Within vdW-DF-cx, BiCuOTe in P4/nmm, tetragonal (-1.5% [100] uniaxial strain) is found to have a DOS near E_F (about ±0.2 eV) of 0.107 states/eV per atom.
Within r2SCAN meta-GGA, Ta3Li2NaO6 in Cm, monoclinic is found to have a ΔE_f of -2.49 eV per atom.
Ga4V2Ag in I4/mmm, tetragonal was studied in PET-OMAD-S (machine-learned potential) (remark: doubtful: the cell is unstable against strain in DFT), where its c44 equals 47.49 GPa and its Poisson's ratio (Voigt–Reuss–Hill average) equals 0.373.
SnHfO4 in Cmmm, orthorhombic (-4.5% isotropic strain within the (001) plane) was studied in PET-OMAD-S (machine-learned potential), where its energy difference ΔE with respect to the unstrained lattice equals 54.55 meV/atom and its ⟨σ_∥⟩ (tension positive) equals -16.42 GPa.